Simulation summary

Within RPBE//r²SCAN+rVV10, the etch step *Ga + *PH2 + HCl(g) → *Ga-Cl + PH3(g) (HCl turning PH2 into PH3; once the site has reacted with 2 HCl) on bare GaP(110) (1.25 nm² cell) (remark: not checked against measurements; a lower path may exist; the saddle may be that of another motion) is found to have an activation barrier (from the start of the path) of 0.84 eV, a transition-state energy (relative to the separated reactants) of 0.82 eV and a reverse barrier (from the adsorbed products) of 0.67 eV. Within rev-vdW-DF2//r²SCAN+rVV10, the reaction SiH4(g) → SiH3* + H* (dissociative adsorption; SiH3 goes to the P atom and H to the In atom) at two bonded surface atoms (bare In and bare P) on bare InP(111)A(2×2) slab (1.80 nm² surface cell) (remark: r2SCAN+rVV10 missed its lab check on barriers) is found to have an activation barrier (from the adsorbed state) of 1.05 eV, a transition-state energy (relative to the separated reactants) of 0.85 eV, a reverse barrier of 0.78 eV and an overall barrier (largest rise from any state to a later one) of 1.05 eV. Within HSE06-D3(BJ)//r²SCAN+rVV10 with a ωB97M-V cluster correction, the etch step (*Si)3SiI + HI(g) → (*Si)2SiI2 + *SiH (HI breaking the Si-Si back bond) on H/Si(111) at a coverage of one H on every top-layer Si atom (1.15 nm² surface cell) (remark: r2SCAN+rVV10 missed its lab check on barriers) is found to have an activation barrier (from the adsorbed state) of 2.13 eV, a transition-state energy (relative to the separated reactants) of 1.90 eV, a reverse barrier of 1.31 eV and an overall barrier (largest rise from any state to a later one) of 2.13 eV. The etch step (*O)SiF3 + HF(g) + H2O(g) → *OH + H2O(g) + SiF4(g) (HF breaking the last Si-O back bond, with H2O as the proton's relay) on hydroxylated α-cristobalite SiO₂(101) (4.9 OH/nm², single silanols) (1.63 nm² surface cell) was studied in HSE06-D3(BJ)//r²SCAN+rVV10 with a CCSD(T) cluster correction (remark: r2SCAN+rVV10 missed its lab check on barriers; a barrierless path may exist; a higher saddle may lie on the way; the saddle covers only a later part of the step; the saddle covers only part of the step), where its activation barrier (from the adsorbed state) equals 0.66 eV, its transition-state energy (relative to the separated reactants) equals -0.53 eV, its reverse barrier (from the adsorbed products) equals 0.45 eV and its overall barrier (largest rise from any state to a later one, desorption included) equals 1.26 eV. The reaction O-H* + Sn(NMe2)4 → O-Sn(NMe2)3* + HNMe2 (first ligand exchange) on hydroxylated anatase TiO2(001), with 4.7 terminal OH per nm² (1.28 nm² cell) was studied in HSE06-D3(BJ)//r²SCAN+rVV10 (remark: r2SCAN+rVV10 missed its lab check on barriers; a barrierless path may exist; a higher saddle may lie on the way; the saddle covers only a later part of the step), where its activation barrier (from the start of the path) equals 0.14 eV and its transition-state energy (relative to the separated reactants) equals -1.62 eV. The reaction Ga(C2H5)3(g) + H* → Ga(C2H5)2* + C2H6(g) (exchange with a surface group; the molecule's C atom bonds to the surface group's H atom, and the rest of the molecule stays on the surface) at a surface N adatom on H-covered AlN(0001) surface with (2×2) periodicity and N adatoms (1.00 nm² surface cell) was studied in HSE06-D3(BJ)//r²SCAN+rVV10 (remark: not checked against measurements; a higher saddle may lie on the way; a lower path may exist; the saddle covers only a later part of the step), where its activation barrier (from the start of the path) equals 1.47 eV and its transition-state energy (relative to the separated reactants) equals -1.14 eV. Within rev-vdW-DF2//r²SCAN+rVV10, the reaction H* + H* → H2(g) (recombinative desorption) at facing atoms of two dimer rows (Ge-H and Ge-H) on clean Ge(001)-(2×1) apart from the reaction site (2.56 nm² surface cell) (remark: r2SCAN+rVV10 missed its lab check on barriers) is found to have an activation barrier of 1.49 eV and a reverse barrier (from the adsorbed products) of 1.06 eV. Within rev-vdW-DF2 on r²SCAN+rVV10 geometries, the reaction Al-O + H2 → Al-H + H-O of one molecule with one Al-O bond in a-LaAlO₃ (single site picked for low TS energy, d(Al–O) = 1.76 Å, attacked Al coordination 4 O, leaving O coordination 1 Al + 3 La, angles to the bond at that O = 84°, 123°, 131°) (remark: barely checked against measurements; a learned potential made the glass; other bonds change too; probably about 0.2 eV too low, to judge by coupled cluster on molecules; the search is unsure in glasses with a metal; includes the molecule's move from another atom, where it may react more easily; the attacked bond doesn't fully break; a higher saddle may lie on the way) is found to have an activation barrier (from the molecule's lowest state beside the bond) of 0.90 eV. Within RPBE//r²SCAN+rVV10, the reaction O-H* + Zr(NEt2)4 → O-Zr(NEt2)3* + HNEt2 (first ligand exchange) on hydroxylated monoclinic ZrO2(-111), with 4.5 bridging OH per nm² (1.33 nm² cell) (remark: r2SCAN+rVV10 missed its lab check on barriers; a barrierless path may exist) is found to have an activation barrier (from the adsorbed state) of 0.37 eV, a transition-state energy (relative to the separated reactants) of 1.56 eV and a reverse barrier (from the adsorbed products) of 0.37 eV. Within rev-vdW-DF2//r²SCAN+rVV10, the etch step CH2F2(g) → CH2F (on 1 As) + F (on 1 Ga) (CH2F2 breaking its C-F bond) on bare GaAs(110) (1.35 nm² cell) (remark: not checked against measurements) is found to have an activation barrier (from the adsorbed state) of 0.84 eV, a transition-state energy (relative to the separated reactants) of 0.57 eV, a reverse barrier of 1.42 eV and an overall barrier (largest rise from any state to a later one) of 0.84 eV. Within rev-vdW-DF2 on r²SCAN+rVV10 geometries, the reaction Sn-O + H2O → Sn-OH + H-O of one molecule with one Sn-O bond in amorphous ZnSnO3 (at one 2.02 Å bond picked for a low transition state, with the attacked Sn bonded to 5 O, and the leaving O to 1 Zn and 2 Sn at angles of 117° and 141° to the bond) (remark: barely checked against measurements; a learned potential made the glass; other bonds change too; probably about 0.2 eV too low, to judge by coupled cluster on molecules; the search is unsure in glasses with a metal; includes the molecule's move from another atom, where it may react more easily) is found to have an activation barrier (from the molecule's lowest state beside the bond) of 0.46 eV. The etch step (*N)SiF3 + HCl(g) + NH3(g) → *NH + NH3(g) + SiClF3(g) (HCl breaking the last Si-N back bond, with NH3 as the proton's relay; once the site has reacted with 2 HF) on β-Si₃N₄(0001) (NH₂: 6.0 nm⁻², NH: 6.0 nm⁻²) (1.50 nm² surface cell) was studied in HSE06-D3(BJ)//r²SCAN+rVV10 with a CCSD(T) cluster correction (remark: r2SCAN+rVV10 missed its lab check on barriers; a higher saddle may lie on the way; a proton is already shared or passed in the adsorbed state), where its activation barrier (from the adsorbed state) equals 1.36 eV and its overall barrier (largest rise from any state to a later one, desorption included) equals 1.36 eV. The ligand transfer F* + SiCl(CH3)3 → Cl* + SiF(CH3)3, which hands Cl to a top Hf atom (originally bonded to 5 F and 3 O) on fluorinated m-HfO₂(1̄11) with 18.3 F/nm² (1.31 nm² surface cell) was studied in r²SCAN+rVV10 (remark: this method missed its lab check on barriers; a lower path may exist; a surface atom is also pulled from its site; the starting site has a lower form; the surface is metastable, as it has a lower form), where its activation barrier (from the adsorbed state) equals 1.53 eV, its transition-state energy (relative to the separated reactants) equals 0.92 eV, its reverse barrier (from the adsorbed products) equals 0.72 eV and its overall barrier (largest rise from any state to a later one, desorption included) equals 1.53 eV. Within RPBE//r²SCAN+rVV10, the ligand transfer F* + Al(CH3)3 → CH3* + AlF(CH3)2, which hands CH3 to a top Mg atom (originally bonded to 5 F; already with 1 CH3 in place of as many F) on (110) facet of MgF₂ (1.58 nm² surface cell) (remark: r2SCAN+rVV10 missed its lab check on barriers; no saddle was found; the barrier may be largely the molecule's release from another site; the product has a lower form) is found to have an activation barrier (from the adsorbed state) of 2.14 eV. Within r²SCAN+rVV10, the reaction O-H* + AlCl3 → O-AlCl2* + HCl (first ligand exchange) on chlorinated α-Al₂O₃(0001) with 5.1 terminal Cl and 5.1 bridging OH per nm² (1.37 nm² supercell) (remark: this method missed its lab check on barriers; a higher saddle may lie on the way) is found to have an activation barrier (from the adsorbed state) of 1.71 eV, a transition-state energy (relative to the separated reactants) of 0.97 eV, a reverse barrier (from the adsorbed products) of 1.29 eV and an overall barrier (largest rise from any state to a later one, desorption included) of 1.71 eV. The ligand transfer Cl* + Sn(acac)2 → acac* + SnCl(acac), which hands acac to a top Cu atom (originally bonded to 4 Cl) on (001) facet of CuCl₂ (1.67 nm² surface cell) was studied in HSE06-D3(BJ)//r²SCAN+rVV10 (remark: r2SCAN+rVV10 missed its lab check on barriers; a lower magnetic state may exist; a lower path may exist; a spin crossing wasn't calculated; its electronic state is in doubt; no saddle was found; the gas is oxidised by the surface as it binds; the product has a lower form), where its activation barrier (from the adsorbed state) equals 4.10 eV.